{"compound": "LiZr2RhIrCuSn2", "space_group": "R3m", "system": "temperature: 600, bands: hse06, carriers: holes, doping: 19", "method": "AMSET without the carriers' screening of phonons (r2SCAN's bands fitted to HSE06's, with spin-orbit coupling)", "hole mobility at 600 K (AMSET) [cm²/(V s)]": 17, "second-best-axis μp at 600 K computed with AMSET [cm²/(V s)]": 18, "relative contribution of polar optical phonons to hole scattering in the pure crystal at 600 K [%]": 92, "hole POP scattering rate at 600 K (undoped crystal) [per ps]": 95.6, "hole mobility at p = 10¹⁹ cm⁻³ and 600 K (AMSET) [cm²/(V s)]": 16, "AMSET-predicted p-type electrical conductivity at a carrier density of 10¹⁹ cm⁻³ and T = 600 K [S/cm]": 25}
{"compound": "BaTe3 (barium tritelluride)", "space_group": "P-42_1m, #113", "system": "temperature: 600, bands: hse06, carriers: holes, doping: 19", "method": "AMSET without the carriers' screening of phonons (r2SCAN's bands fitted to HSE06's, with spin-orbit coupling)", "hole mobility at 600 K (AMSET) [cm²/(V s)]": 4, "second-best-axis μp at 600 K computed with AMSET [cm²/(V s)]": 4, "relative contribution of polar optical phonons to hole scattering in the pure crystal at 600 K [%]": 92, "hole POP scattering rate at 600 K (undoped crystal) [per ps]": 275.9, "hole mobility at p = 10¹⁹ cm⁻³ and 600 K (AMSET) [cm²/(V s)]": 4, "AMSET-predicted p-type electrical conductivity at a carrier density of 10¹⁹ cm⁻³ and T = 600 K [S/cm]": 6}
{"compound": "Sr1 Te3 Tl4", "space_group": "I4/mcm, #140", "system": "temperature: 600, bands: hse06, carriers: holes, doping: 19", "method": "AMSET without the carriers' screening of phonons (r2SCAN's bands fitted to HSE06's, with spin-orbit coupling)", "hole mobility at 600 K (AMSET) [cm²/(V s)]": 46, "second-best-axis μp at 600 K computed with AMSET [cm²/(V s)]": 41, "relative contribution of polar optical phonons to hole scattering in the pure crystal at 600 K [%]": 99, "hole POP scattering rate at 600 K (undoped crystal) [per ps]": 152.9, "hole mobility at p = 10¹⁹ cm⁻³ and 600 K (AMSET) [cm²/(V s)]": 40, "AMSET-predicted p-type electrical conductivity at a carrier density of 10¹⁹ cm⁻³ and T = 600 K [S/cm]": 64}
{"compound": "Cd2 S1 Se3", "space_group": "Pc, #7", "method": "AMSET without the carriers' screening of phonons (r2SCAN's bands fitted to HSE06's, with spin-orbit coupling)", "hole mobility at 600 K (AMSET) [cm²/(V s)]": 17, "AMSET-calculated p-type power factor maximized over carrier concentration at 600 K [μW/(cm K²)]": 18.9, "S (AMSET, p = 10¹⁹ cm⁻³, T = 600 K) [μV/K]": 443, "p-type zT_max at 600 K for an assumed κ_lat": 0.73, "second-best-axis μp at 600 K computed with AMSET [cm²/(V s)]": 16, "hole POP scattering rate at 600 K (undoped crystal) [per ps]": 188.5}
{"compound": "Li1 Sc1 Te4 Tl2 Zn1", "space_group": "R3m, #160", "system": "temperature: 600, bands: hse06, carriers: holes, doping: 19", "method": "AMSET without the carriers' screening of phonons (r2SCAN's bands fitted to HSE06's, with spin-orbit coupling)", "hole mobility at 600 K (AMSET) [cm²/(V s)]": 42, "second-best-axis μp at 600 K computed with AMSET [cm²/(V s)]": 31, "relative contribution of polar optical phonons to hole scattering in the pure crystal at 600 K [%]": 97, "hole POP scattering rate at 600 K (undoped crystal) [per ps]": 165.5, "hole mobility at p = 10¹⁹ cm⁻³ and 600 K (AMSET) [cm²/(V s)]": 39, "AMSET-predicted p-type electrical conductivity at a carrier density of 10¹⁹ cm⁻³ and T = 600 K [S/cm]": 62}
{"compound": "AgInS2 (silver indium sulfide)", "space_group": "Pna2_1, #33", "system": "temperature: 600, bands: hse06, carriers: holes, doping: 19", "method": "AMSET without the carriers' screening of phonons (r2SCAN's bands fitted to HSE06's, with spin-orbit coupling)", "hole mobility at 600 K (AMSET) [cm²/(V s)]": 6, "second-best-axis μp at 600 K computed with AMSET [cm²/(V s)]": 5, "relative contribution of polar optical phonons to hole scattering in the pure crystal at 600 K [%]": 88, "hole POP scattering rate at 600 K (undoped crystal) [per ps]": 192.4, "hole mobility at p = 10¹⁹ cm⁻³ and 600 K (AMSET) [cm²/(V s)]": 5, "AMSET-predicted p-type electrical conductivity at a carrier density of 10¹⁹ cm⁻³ and T = 600 K [S/cm]": 8}
{"compound": "Cd1 S1 Se1", "space_group": "P2_13, #198", "system": "temperature: 600, bands: hse06, carriers: holes, doping: 19", "method": "AMSET without the carriers' screening of phonons (r2SCAN's bands fitted to HSE06's, with spin-orbit coupling)", "hole mobility at 600 K (AMSET) [cm²/(V s)]": 17, "second-best-axis μp at 600 K computed with AMSET [cm²/(V s)]": 17, "relative contribution of polar optical phonons to hole scattering in the pure crystal at 600 K [%]": 98, "hole POP scattering rate at 600 K (undoped crystal) [per ps]": 191.9, "hole mobility at p = 10¹⁹ cm⁻³ and 600 K (AMSET) [cm²/(V s)]": 16, "AMSET-predicted p-type electrical conductivity at a carrier density of 10¹⁹ cm⁻³ and T = 600 K [S/cm]": 25}
{"compound": "Cu2HfSe3", "space_group": "C2/m", "system": "temperature: 600, bands: hse06, carriers: holes, doping: 19", "method": "AMSET without the carriers' screening of phonons (r2SCAN's bands fitted to HSE06's, with spin-orbit coupling)", "hole mobility at 600 K (AMSET) [cm²/(V s)]": 24, "second-best-axis μp at 600 K computed with AMSET [cm²/(V s)]": 16, "relative contribution of polar optical phonons to hole scattering in the pure crystal at 600 K [%]": 97, "hole POP scattering rate at 600 K (undoped crystal) [per ps]": 101.0, "hole mobility at p = 10¹⁹ cm⁻³ and 600 K (AMSET) [cm²/(V s)]": 20, "AMSET-predicted p-type electrical conductivity at a carrier density of 10¹⁹ cm⁻³ and T = 600 K [S/cm]": 32}